Relaxed structures from a DFT study of interstitial O near the interface of HfO2/SiO2 on Si(110)

They can include metastable forms and reference structures, such as a clean host or a free molecule. Learned potentials proposed many of the starting structures, and made any amorphous part.

A periodic cell (H4Hf34O131Si122, charge -1, net moment 1 μB), relaxed in r2SCAN:
291
Lattice="10.8885 0 0 0 11.549 0 -0.6497 0.8591 35.8661" pbc="T T T"
Si 2.454 5.852 0.187
Si 2.605 9.873 0.237
Si 8.071 6.021 0.262
Si 6.725 7.978 0.27
Si 6.811 3.977 0.354
Si 1.257 7.923 0.435
Si 7.922 10.028 0.407
Si 1.274 0.236 0.546
Si 6.517 0.397 0.53
Si 8.146 2.047 0.523
Si 2.629 2.153 0.457
Si 1.129 3.954 0.54
Si 3.962 5.968 2.106
Si 5.337 7.914 2.198
Si 3.92 9.822 2.233
Si 5.407 4.079 2.291
Si 9.373 5.994 2.282
Si 9.36 9.851 2.323
Si 5.211 0.224 2.418
Si 10.805 0.17 2.446
Si 9.47 2.106 2.431
Si 3.96 2.206 2.381
Si 10.776 7.917 2.368
Si 10.735 4.059 2.458
Si 2.628 5.991 4.136
Si 6.695 4.084 4.249
Si 8.044 6.004 4.219
Si 6.644 7.906 4.175
Si 2.602 9.806 4.212
Si 1.274 0.2 4.309
Si 6.666 0.203 4.262
Si 8.022 2.126 4.272
Si 2.575 2.169 4.274
Si 1.235 4.103 4.324
Si 1.228 7.903 4.278
Si 8.022 9.818 4.251
Si 3.94 5.989 6.116
Si 5.306 7.9 6.108
Si 3.959 9.832 6.146
Si 5.307 0.212 6.171
Si 10.75 0.204 6.168
Si 9.393 2.143 6.196
Si 3.955 2.152 6.171
Si 5.316 4.071 6.154
Si 10.749 4.078 6.235
Si 9.383 6.004 6.157
Si 10.767 7.906 6.197
Si 9.383 9.827 6.179
Si 1.243 0.211 8.044
Si 6.627 7.906 8.041
Si 6.649 0.22 8.098
Si 2.594 2.144 8.087
Si 8.024 2.141 8.122
Si 6.657 4.066 8.084
Si 2.601 5.977 8.085
Si 8.011 5.995 8.06
Si 1.249 7.921 8.102
Si 2.607 9.837 8.087
Si 7.995 9.822 8.092
Si 1.227 4.069 8.16
Si 9.427 6.018 9.93
Si 10.708 11.736 9.879
Si 9.416 2.141 10.036
Si 3.907 2.154 10.04
Si 5.326 4.041 10.027
Si 3.93 5.948 10.048
Si -0.12 7.935 10.003
Si 5.262 7.9 9.958
Si 9.357 9.833 10.009
Si 5.287 11.767 10.015
Si -0.146 4.085 10.09
Si 3.923 9.846 10.059
Si 2.36 2.179 11.842
Si 6.867 4.043 11.828
Si 8.103 6.017 11.822
Si 6.71 7.9 11.781
Si 1.119 11.743 11.767
Si 1.253 7.889 11.908
Si 6.678 11.792 11.903
Si 8.127 2.072 12.004
Si 2.553 5.951 11.998
Si 8.049 9.836 11.98
Si 2.538 9.859 12.002
Si 1.028 4.09 12.15
Si 5.371 4.11 13.54
Si 5.15 0.47 13.648
Si 3.812 2.369 13.59
Si 5.395 8.018 13.681
Si -0.123 11.725 13.725
Si 4.063 6.033 13.811
Si 9.286 6.015 13.829
Si -0.052 7.788 13.825
Si 4.109 9.948 13.793
Si 9.506 9.695 13.886
Si 9.221 1.91 14.141
Si 10.444 4.002 14.174
O 1.257 11.869 14.661
H 5.791 0.824 14.918
H 8.284 6.225 14.909
O 6.409 8.33 14.917
O 3.253 2.813 15.099
O 5.606 3.967 15.2
O 0.876 7.798 15.202
O 3.49 5.494 15.281
O 8.781 9.317 15.315
O 8.213 1.5 15.386
O 3.898 9.695 15.405
O 0.255 4.248 15.655
Si 4.076 4.045 15.858
Si 7.279 9.234 15.945
O 6.844 10.801 16.01
Si 1.256 11.544 16.245
O 0.447 10.148 16.352
Si 7.591 0.581 16.62
Si 0.936 8.622 16.597
Si 3.46 9.93 16.936
O 2.708 11.369 16.909
O 0.478 1.157 16.975
Si -0.173 4.508 17.199
O 2.431 8.695 17.207
O 9.355 5.387 17.301
O 7.144 8.515 17.347
O 4.005 3.922 17.425
O 6.489 1.393 17.498
O 8.77 11.628 17.594
O -0.057 8.02 17.676
O 10.359 3.154 17.989
O 1.01 5.267 17.985
O 4.546 9.968 18.119
Si 0.433 1.928 18.386
O 7.001 5.913 18.562
Si 8.585 5.765 18.663
O 1.889 2.32 18.97
Si 6.461 1.799 19.094
O 8.949 7.334 19.115
Hf 6.804 7.941 19.209
Si 10.443 7.999 19.237
O 7.249 3.173 19.283
Hf 3.614 3.713 19.37
Hf 9.065 11.114 19.488
O -0.157 1.001 19.601
Si 1.203 5.534 19.604
O 4.731 7.921 19.64
O 4.95 2.046 19.708
Si 4.222 9.506 19.681
O 2.787 5.571 19.815
O 7.216 0.613 19.947
O 10.357 9.451 19.933
O 7.69 9.622 19.862
O 8.946 4.981 20.029
O 0.548 6.979 19.984
O 2.722 9.842 20.102
O 0.517 4.347 20.444
O 4.981 4.796 20.466
Hf 6.95 4.547 20.699
O 5.243 10.116 20.764
O 6.674 6.723 20.956
Hf 1.556 1.452 21.065
O 2.947 2.956 21.117
Hf 4.441 6.651 21.43
O 9.009 11.298 21.496
Hf 6.896 10.809 21.667
O 3.127 12.03 21.764
Hf 10.037 4.659 21.905
Hf 4.531 2.103 22.006
O 6.339 3.051 22.001
O 9.508 7.457 22.033
O 3.028 7.968 21.963
O 0.678 11.194 21.959
Hf 2.45 9.996 22.139
Hf 9.968 9.442 22.226
O 8.024 5.037 22.472
O 7.768 9.221 22.573
O 5.583 12.011 22.622
O 9.395 2.893 22.676
O 0.959 2.157 22.794
O 3.345 5.57 22.757
Hf 7.701 7.138 22.786
O 0.908 8.785 22.935
O 0.467 5.544 22.954
O 5.565 7.407 23.052
Hf 10.078 0.888 23.223
Hf 1.728 6.975 23.444
O 3.712 2.865 23.705
Hf 7.502 2.904 23.731
O 3.734 10.011 23.727
O 8.134 0.957 23.758
O 9.747 10.504 23.863
O 5.925 4.661 24.359
Hf 3.962 4.83 24.516
Hf 4.847 8.482 24.628
O 6.244 10.115 24.574
Hf 4.913 11.669 24.597
O 8.261 6.754 24.685
O 5.997 1.862 24.777
Hf 1.841 2.267 24.75
O 3.292 7.12 24.775
O 0.106 1.157 24.986
O 3.067 0.742 25.237
O 2.027 4.255 25.191
O 0.651 6.807 25.32
Hf 8.219 10.486 25.415
O 7.883 3.498 25.605
O 9.635 9.168 25.929
Hf 7.058 5.442 25.973
O 5.782 7.09 25.976
Hf 9.765 7.283 26.103
O 8.817 12.012 26.432
O 4.429 9.26 26.542
O 3.853 5.394 26.575
O 5.234 11.816 26.625
Hf 6.399 2.324 26.745
O 1.529 2.018 26.844
Hf 1.684 5.607 26.764
O 8.564 6.016 27.131
O 7.301 9.799 27.054
Hf -0.161 12.06 27.062
O 4.362 2.556 27.153
Hf 3.167 0.815 27.422
O 6.188 4.266 27.389
O 0.117 4.636 27.442
O 1.657 10.827 27.411
Hf 4.339 7.338 27.459
O 2.309 7.526 27.576
Hf 5.655 10.2 27.9
O -0.372 7.521 28.05
Hf 1.02 9.005 28.305
Hf 4.346 4.185 28.418
O 2.419 4.53 28.399
O 6.808 1.64 28.53
O -0.49 1.734 28.48
O 10.283 10.433 28.464
Hf 0.861 3.186 28.644
O 5.2 8.547 28.883
O 4.704 6.064 28.989
O 4.229 11.441 29
O 2.588 1.863 29.216
Hf 9.004 6.171 29.188
O 7.287 6.904 29.34
O 7.924 11.192 29.655
O 8.479 4.367 29.766
Si 9.428 10.606 29.834
Si 7.246 1.087 29.975
O 1.662 8.897 30.119
O 4.692 3.286 30.306
O 0.467 4.116 30.359
O 9.207 9.142 30.407
Hf 4.004 1.153 30.545
Hf 5.632 7.232 30.527
O 8.361 1.986 30.697
O -0.531 11.49 30.831
O 5.937 0.894 30.897
Si 8.299 3.547 31.122
O 9.374 6.743 31.099
O 4.023 8.224 31.212
Si 2.471 8.348 31.436
Si 8.615 8.106 31.503
O 5.111 5.593 31.644
Si 5.313 4.028 31.66
O 7.022 8.092 31.684
Si 0.173 3.721 31.871
O 6.883 3.731 31.887
O 1.822 6.92 31.908
O 0.546 2.137 32.027
O 3.166 11.788 32.106
O 9.477 3.86 32.207
Si -0.232 12.276 32.188
O 2.206 9.337 32.704
O 4.477 3.167 32.815
O 1.074 4.599 32.917
O 9.169 8.664 32.944
O 9.246 0.944 32.968
Si 2.272 10.889 33.099
O 0.737 11.396 33.14
Si 1.316 6.172 33.219
O -0.078 6.751 33.798
Si 9.663 7.799 34.166
Si 4.402 3.088 34.416
Si 9 1.118 34.523
O 2.345 6.412 34.513
O 2.774 10.919 34.688
O 8.179 2.464 34.946
O 2.867 3.083 34.943
O 8.47 6.938 34.881
O 5.077 1.717 35.012
O 5.149 4.425 34.99
H 5.164 8.823 34.956
O 8.251 11.317 35.032
O -0.448 1.297 35.216
O -0.633 8.869 35.235
H -0.497 4.638 35.298

A periodic cell (H4Hf34O131Si122), relaxed in r2SCAN:
291
Lattice="10.8885 0 0 0 11.549 0 -0.6497 0.8591 35.8661" pbc="T T T"
Si 2.383 5.838 0.148
Si 8.006 6.007 0.242
Si 2.524 9.849 0.222
Si 6.74 3.971 0.341
Si 1.162 7.894 0.296
Si 6.699 7.983 0.261
Si 7.896 10.042 0.36
Si 6.484 0.376 0.541
Si 2.585 2.128 0.468
Si 1.095 3.925 0.53
Si 1.231 0.221 0.566
Si 8.074 2.064 0.559
Si 3.907 5.963 2.072
Si 9.325 5.974 2.249
Si 5.29 7.907 2.182
Si 3.867 9.796 2.208
Si 5.34 4.076 2.27
Si 10.715 7.907 2.272
Si 9.323 9.846 2.281
Si 5.161 0.201 2.409
Si 9.43 2.096 2.438
Si 3.925 2.182 2.378
Si 10.688 4.053 2.442
Si 10.759 0.165 2.457
Si 2.582 5.986 4.113
Si 6.629 0.18 4.248
Si 6.652 4.072 4.224
Si 8.003 5.994 4.198
Si 1.177 7.888 4.205
Si 6.606 7.888 4.161
Si 2.558 9.79 4.194
Si 7.985 9.803 4.22
Si 1.24 0.184 4.311
Si 7.975 2.116 4.272
Si 2.534 2.159 4.269
Si 1.197 4.09 4.307
Si 5.28 4.063 6.137
Si 3.907 5.978 6.096
Si 9.351 5.988 6.136
Si 5.275 7.889 6.103
Si 3.927 9.809 6.128
Si 5.272 0.196 6.157
Si 10.715 0.191 6.169
Si 3.927 2.136 6.16
Si 9.359 2.128 6.191
Si 10.715 4.068 6.223
Si 10.734 7.892 6.153
Si 9.351 9.808 6.154
Si 1.221 0.192 8.04
Si 7.985 5.984 8.048
Si 6.604 7.889 8.039
Si 6.625 0.203 8.079
Si 2.57 2.13 8.082
Si 7.995 2.13 8.12
Si 1.205 4.05 8.146
Si 6.633 4.052 8.068
Si 2.575 5.964 8.074
Si 1.223 7.902 8.069
Si 2.581 9.821 8.074
Si 7.97 9.808 8.078
Si 9.41 5.997 9.917
Si 10.695 11.728 9.883
Si 3.89 2.137 10.035
Si 9.401 2.123 10.03
Si 5.308 4.028 10.016
Si 3.914 5.932 10.042
Si -0.14 7.919 9.981
Si 5.247 7.886 9.967
Si 3.908 9.826 10.045
Si 9.347 9.816 9.992
Si 5.268 11.753 10
Si -0.165 4.073 10.079
Si 6.854 4.021 11.821
Si 8.09 5.997 11.816
Si 6.702 7.877 11.799
Si 1.12 11.731 11.768
Si 2.364 2.17 11.864
Si 1.241 7.871 11.893
Si 6.67 11.77 11.88
Si 8.112 2.057 12.004
Si 2.543 5.943 12
Si 2.523 9.845 11.99
Si 8.035 9.822 11.964
Si 1.026 4.072 12.138
Si 5.368 4.1 13.541
Si 5.153 0.444 13.634
Si 3.825 2.343 13.615
Si 5.386 8.005 13.701
Si -0.124 11.709 13.725
Si 4.066 6.01 13.815
Si 9.283 5.997 13.824
Si -0.067 7.78 13.809
Si 4.104 9.926 13.77
Si 9.496 9.685 13.868
Si 9.23 1.895 14.138
Si 10.448 3.992 14.167
O 1.247 11.852 14.692
H 5.861 0.72 14.888
H 8.288 6.214 14.913
O 6.361 8.321 14.988
O 3.28 2.784 15.147
O 5.63 3.954 15.213
O 0.853 7.793 15.21
O 3.5 5.479 15.308
O 8.761 9.33 15.314
O 8.255 1.471 15.431
O 3.867 9.711 15.4
O 0.272 4.232 15.668
Si 4.104 4.035 15.856
Si 7.277 9.223 15.959
O 6.845 10.785 16.126
Si 1.259 11.528 16.264
O 0.439 10.141 16.407
Si 7.622 0.573 16.649
Si 0.939 8.612 16.593
Si 3.456 9.913 16.927
O 0.497 1.138 17.03
O 2.7 11.351 16.962
Si -0.11 4.505 17.204
O 2.433 8.676 17.22
O 4.057 3.93 17.448
O 9.424 5.394 17.363
O 7.193 8.501 17.388
O 6.546 1.406 17.556
O -0.033 8.011 17.708
O 8.791 11.624 17.666
O 10.431 3.171 18.045
O 1.084 5.255 18.007
O 4.543 9.928 18.128
Si 0.489 1.93 18.414
Si 8.663 5.762 18.719
O 7.07 5.884 18.664
O 1.955 2.307 19.013
Si 6.532 1.807 19.135
O 8.995 7.338 19.178
Hf 6.868 7.937 19.218
Si 10.498 8 19.262
O 7.329 3.171 19.358
Hf 3.67 3.73 19.36
Hf 9.139 11.136 19.524
Si 1.264 5.535 19.617
O -0.1 1.023 19.664
O 4.79 7.911 19.696
Si 4.241 9.487 19.682
O 5.021 2.066 19.768
O 2.848 5.582 19.864
O 7.738 9.619 19.943
O 7.287 0.622 20.006
O 0.592 6.968 20.016
O 10.408 9.449 19.986
O 9.025 4.989 20.098
O 2.746 9.814 20.148
O 0.597 4.327 20.461
O 5.035 4.787 20.52
Hf 7.017 4.569 20.735
O 5.247 10.131 20.773
O 6.724 6.719 21.04
Hf 1.634 1.494 21.078
O 3.002 2.986 21.153
Hf 4.502 6.647 21.457
Hf 6.919 10.782 21.636
O 9.07 11.283 21.576
O 3.183 12.053 21.798
Hf 10.125 4.603 21.917
Hf 4.6 2.142 21.996
O 9.529 7.496 22.038
O 3.109 7.978 22.039
O 0.729 11.223 22.041
O 6.41 3.075 22.065
Hf 10.007 9.433 22.238
Hf 2.502 10.003 22.162
O 8.115 5.011 22.536
O 5.657 12.045 22.624
O 9.449 2.83 22.71
O 7.817 9.265 22.702
O 1.016 2.2 22.829
O 3.428 5.585 22.849
Hf 7.769 7.137 22.845
O 0.53 5.559 22.927
O 0.95 8.781 22.938
O 5.642 7.448 23.108
Hf 10.201 0.884 23.227
Hf 1.772 6.978 23.487
O 3.782 2.878 23.763
Hf 7.586 2.955 23.755
O 3.785 10.053 23.768
O 8.233 0.918 23.855
O 9.846 10.425 24.001
O 6.014 4.677 24.428
Hf 4.037 4.855 24.598
Hf 4.891 8.521 24.619
O 6.246 10.236 24.624
Hf 4.944 11.762 24.577
O 8.46 6.704 24.713
O 6.105 1.9 24.798
Hf 1.912 2.324 24.781
O 3.351 7.198 24.83
O 0.205 1.132 25.005
Hf 8.215 10.723 25.148
O 3.13 0.774 25.29
O 2.076 4.299 25.278
O 0.645 6.769 25.31
O 7.995 3.552 25.648
Hf 7.228 5.51 25.992
O 5.838 7.04 25.958
O 7.994 8.749 26.006
Hf 9.849 7.546 26.185
O -0.183 9.297 26.419
O 8.872 12.002 26.459
O 4.654 9.27 26.629
O 5.357 11.821 26.649
Hf 6.462 2.428 26.744
O 3.842 5.453 26.665
O 1.619 2.034 26.882
Hf 1.651 5.724 26.865
O 7.66 9.756 27.031
Hf -0.102 11.958 27.044
O 4.411 2.611 27.129
O 8.608 6.219 27.332
Hf 3.292 0.798 27.425
O 6.218 4.359 27.363
O 0.111 4.522 27.542
Hf 4.479 7.341 27.455
O 2.501 7.61 27.549
O 1.83 10.899 27.461
O 0.059 7.126 27.919
Hf 5.81 10.221 27.963
Hf 1.07 9.065 28.078
Hf 4.368 4.194 28.404
O -0.411 1.669 28.475
O 2.432 4.55 28.486
O 6.762 1.807 28.562
O -0.513 10.486 28.579
Hf 1.018 2.996 28.675
Hf 9.765 5.599 28.938
O 5.49 8.514 28.926
O 4.866 6.076 29.035
O 4.404 11.389 29.009
O 2.687 1.798 29.239
O 7.911 11.307 29.465
O 8.232 4.563 29.697
Si 9.368 10.613 29.82
Si 7.271 1.189 29.948
O 1.56 8.914 30.008
O 0.187 4.299 30.121
O 8.888 9.157 30.232
O 4.66 3.285 30.303
O 9.689 6.765 30.54
Hf 4.108 1.12 30.598
O 8.349 2.149 30.643
Hf 5.3 7.192 30.66
O 6.032 0.909 30.939
O 10.154 11.413 30.965
Si 8.159 3.714 31.06
O 7.158 7.418 31.166
Si 8.706 7.866 31.167
O 3.878 8.385 31.235
Si 2.271 8.46 31.382
O 0.375 2.253 31.601
Si 0.037 3.85 31.686
Si 5.17 4.022 31.706
O 4.779 5.565 31.722
O 6.769 3.879 31.862
O 1.744 6.996 31.863
Si -0.32 0.87 32.135
O 9.377 4.074 32.092
O 3.231 11.754 32.089
O 1.942 9.47 32.605
O 1.088 4.606 32.655
O 9.058 8.348 32.676
O 4.417 3.061 32.806
O 9.229 1.185 32.973
Si 1.263 6.159 33.143
Si 2.211 10.981 33.089
O 0.783 11.731 33.078
O -0.207 6.579 33.649
Si 9.577 7.676 34.031
Si 4.349 3.037 34.438
O 2.251 6.386 34.438
Si 8.946 1.19 34.546
O 2.698 10.911 34.651
O 8.378 6.921 34.818
O 2.806 3.053 34.922
O 5.11 4.392 34.933
H 5.142 8.83 34.939
O 8.186 11.353 34.936
O 5.032 1.674 35.007
O 8.121 2.523 34.965
O 10.252 8.818 34.964
O -0.509 1.296 35.243
H -0.51 4.6 35.268

A periodic cell (H4Hf34O131Si122), relaxed in r2SCAN:
291
Lattice="10.8885 0 0 0 11.549 0 -0.6497 0.8591 35.8661" pbc="T T T"
Si 2.381 5.878 0.16
Si 6.707 7.962 0.241
Si 2.543 9.862 0.249
Si 6.742 3.956 0.349
Si 8.011 5.98 0.312
Si 1.142 7.926 0.303
Si 7.884 10.036 0.293
Si 1.222 0.226 0.546
Si 6.477 0.378 0.487
Si 8.092 2.042 0.478
Si 2.562 2.147 0.451
Si 1.09 3.959 0.513
Si 3.911 5.969 2.071
Si 5.3 7.907 2.172
Si 3.877 9.799 2.225
Si 9.31 9.861 2.24
Si 5.333 4.066 2.269
Si 9.32 5.981 2.299
Si 10.702 7.922 2.277
Si 5.171 0.208 2.378
Si 10.761 0.169 2.443
Si 9.426 2.095 2.388
Si 3.911 2.178 2.361
Si 10.681 4.057 2.428
Si 2.578 5.989 4.106
Si 6.627 0.19 4.227
Si 7.978 2.12 4.238
Si 6.646 4.071 4.222
Si 7.992 5.997 4.227
Si 1.175 7.896 4.201
Si 6.606 7.897 4.157
Si 2.559 9.795 4.201
Si 7.983 9.813 4.193
Si 1.235 0.185 4.303
Si 2.531 2.157 4.261
Si 1.194 4.088 4.291
Si 5.272 0.203 6.142
Si 5.276 4.064 6.133
Si 3.903 5.982 6.088
Si 9.35 5.99 6.149
Si 5.271 7.895 6.096
Si 10.731 7.897 6.147
Si 3.926 9.816 6.13
Si 9.347 9.814 6.134
Si 10.712 0.195 6.16
Si 3.923 2.138 6.152
Si 9.357 2.132 6.167
Si 10.715 4.07 6.212
Si 1.217 0.196 8.033
Si 6.601 7.893 8.032
Si 6.624 0.208 8.064
Si 2.566 2.133 8.074
Si 7.994 2.134 8.1
Si 1.202 4.053 8.136
Si 6.629 4.055 8.062
Si 2.573 5.968 8.066
Si 7.981 5.988 8.054
Si 1.221 7.907 8.062
Si 2.578 9.826 8.072
Si 7.967 9.812 8.06
Si 9.406 6.002 9.92
Si 10.69 11.732 9.874
Si 3.888 2.141 10.025
Si 9.398 2.127 10.014
Si 5.306 4.031 10.011
Si 3.911 5.935 10.034
Si -0.143 7.924 9.973
Si 5.243 7.889 9.961
Si 3.907 9.831 10.04
Si 9.342 9.819 9.977
Si 5.267 11.757 9.986
Si -0.168 4.077 10.07
Si 6.852 4.024 11.817
Si 8.087 6.001 11.818
Si 6.696 7.88 11.795
Si 1.116 11.735 11.758
Si 2.359 2.173 11.853
Si 1.24 7.876 11.881
Si 8.03 9.825 11.95
Si 6.669 11.775 11.866
Si 8.112 2.061 11.99
Si 2.54 5.947 11.991
Si 2.522 9.851 11.984
Si 1.022 4.075 12.13
Si 5.363 4.102 13.536
Si 5.151 0.449 13.619
Si 3.82 2.345 13.602
Si 5.378 8.007 13.697
Si -0.126 11.708 13.716
Si 4.059 6.01 13.809
Si 9.285 6.002 13.824
Si -0.067 7.787 13.797
Si 4.102 9.932 13.765
Si 9.49 9.688 13.853
Si 9.229 1.898 14.126
Si 10.446 3.994 14.162
O 1.247 11.833 14.682
H 5.859 0.737 14.869
H 8.294 6.222 14.916
O 6.354 8.318 14.987
O 3.271 2.781 15.134
O 5.62 3.952 15.208
O 0.864 7.81 15.19
O 3.491 5.477 15.3
O 8.753 9.336 15.297
O 8.244 1.478 15.413
O 3.867 9.73 15.396
O 0.267 4.229 15.666
Si 4.093 4.031 15.849
Si 7.272 9.23 15.947
O 6.832 10.79 16.105
Si 1.251 11.527 16.258
O 0.429 10.142 16.418
Si 7.607 0.58 16.629
Si 0.942 8.614 16.582
Si 3.455 9.922 16.925
O 0.487 1.151 17.002
O 2.69 11.355 16.966
Si -0.123 4.498 17.201
O 2.435 8.68 17.21
O 4.041 3.921 17.44
O 9.409 5.384 17.355
O 7.2 8.515 17.38
O 6.532 1.412 17.538
O 8.775 11.629 17.644
O -0.031 7.988 17.683
O 10.41 3.166 18.042
O 1.068 5.244 18.012
O 4.548 9.938 18.122
Si 0.468 1.923 18.398
O 7.057 5.877 18.647
Si 8.648 5.747 18.712
O 1.932 2.304 19.003
Si 6.515 1.793 19.123
O 8.993 7.322 19.164
Hf 6.865 7.926 19.202
Si 10.493 7.988 19.236
O 7.321 3.15 19.367
Hf 3.656 3.719 19.354
Hf 9.115 11.119 19.498
O -0.118 1.005 19.636
Si 1.254 5.534 19.619
O 4.787 7.905 19.674
Si 4.249 9.485 19.673
O 5.005 2.056 19.756
O 2.841 5.576 19.854
O 7.251 0.592 19.985
O 0.592 6.975 20.008
O 10.395 9.438 19.955
O 7.731 9.595 19.954
O 9.005 4.977 20.095
O 2.747 9.793 20.125
O 0.583 4.35 20.488
O 5.031 4.777 20.505
Hf 7.005 4.546 20.742
O 5.244 10.115 20.784
O 6.714 6.718 21.024
Hf 1.622 1.466 21.052
O 2.993 2.965 21.14
Hf 4.495 6.636 21.428
O 9.051 11.291 21.532
Hf 6.921 10.774 21.653
O 3.184 12.032 21.769
Hf 10.092 4.631 21.931
Hf 4.588 2.108 21.983
O 3.097 7.96 22.032
O 0.738 11.21 21.964
O 6.392 3.058 22.077
O 9.526 7.458 22.064
Hf 2.49 9.996 22.13
Hf 10.009 9.422 22.201
O 8.084 5.029 22.537
O 5.646 12.022 22.643
O 9.42 2.854 22.703
O 7.846 9.255 22.715
O 1.009 2.165 22.811
O 3.4 5.564 22.798
Hf 7.738 7.121 22.834
O 0.945 8.769 22.918
O 0.501 5.549 22.99
O 5.613 7.391 23.105
Hf 10.162 0.883 23.19
Hf 1.77 6.971 23.458
O 3.762 2.864 23.738
O 8.216 0.891 23.841
Hf 7.559 2.877 23.782
O 3.752 10.028 23.756
O 9.9 10.506 23.871
O 5.984 4.629 24.444
Hf 4.018 4.815 24.53
Hf 4.848 8.493 24.619
O 6.246 10.129 24.58
Hf 4.926 11.681 24.593
Hf 1.871 2.291 24.749
O 6.071 1.834 24.844
O 8.319 6.702 24.76
O 3.304 7.106 24.844
O 0.128 1.184 25.012
O 2.055 4.272 25.23
Hf 8.283 10.55 25.183
O 3.089 0.774 25.27
O 0.64 6.81 25.365
O 7.965 3.482 25.663
Hf 7.129 5.418 26.033
O 5.82 7.029 25.979
O 9.651 9.238 25.961
Hf 9.757 7.361 26.137
O 8.787 11.925 26.448
O 4.451 9.212 26.547
O 3.869 5.369 26.632
O 5.227 11.775 26.642
Hf 6.464 2.268 26.801
Hf 1.711 5.641 26.777
O 7.184 9.577 26.761
O 1.571 2.064 26.89
Hf -0.191 12.05 27.044
O 4.425 2.514 27.273
O 8.539 6.146 27.335
O 1.69 10.837 27.346
Hf 3.197 0.795 27.426
O 6.248 4.21 27.429
Hf 4.379 7.336 27.415
O 0.102 4.7 27.57
O 2.365 7.499 27.588
O -0.218 7.486 28.019
Hf 5.647 10.214 27.982
O 7.6 9.844 28.158
Hf 1.094 9.055 28.275
O -0.509 1.788 28.43
Hf 4.389 4.2 28.414
O 6.908 1.421 28.514
O 2.431 4.525 28.457
O -0.494 10.497 28.532
Hf 0.99 3.046 28.712
O 5.085 8.54 28.934
Hf 9.729 5.724 28.995
O 4.927 6.078 28.983
O 4.244 11.438 29.031
O 2.568 1.822 29.286
O 8.185 4.718 29.757
Si 7.353 1.15 30.043
O 1.82 9.008 30.043
Si 9.656 10.689 29.979
O 0.146 4.376 30.12
O 8.2 11.339 30.074
O 4.676 3.326 30.307
Hf 4.089 1.175 30.597
O 8.307 2.298 30.626
Hf 5.349 7.28 30.594
O 9.515 9.224 30.563
O 9.695 6.752 30.685
O 7.222 7.743 30.844
O 6.01 0.959 30.918
O -0.201 11.554 30.883
Si 8.138 3.829 31.098
Si 8.781 7.959 31.22
O 4.026 8.444 31.448
Si 2.427 8.55 31.49
O 0.458 2.4 31.665
Si 0.035 3.97 31.706
Si 5.169 4.095 31.706
O 4.821 5.647 31.669
O 6.762 3.959 31.928
O 1.806 7.105 31.881
O 9.374 4.148 32.127
Si -0.12 0.962 32.165
O 3.338 11.809 32.154
O 1.106 4.732 32.639
O 1.964 9.585 32.635
O 4.383 3.153 32.796
O 8.791 8.246 32.818
O 9.334 1.109 32.901
Si 1.294 6.267 33.151
Si 2.32 11.067 33.168
O 0.945 11.912 33.211
O -0.177 6.697 33.626
Si 9.537 7.672 34.105
Si 4.327 3.085 34.426
Si 8.945 1.151 34.465
O 2.273 6.464 34.451
O 2.798 10.91 34.723
O 8.145 11.332 34.84
O 8.114 2.494 34.866
O 2.784 3.088 34.907
O 5.091 4.43 34.942
H 5.146 8.771 34.924
O 5.01 1.711 34.971
O 8.48 6.812 34.972
O 10.209 8.862 34.986
H -0.5 4.64 35.236
O -0.563 1.253 35.259
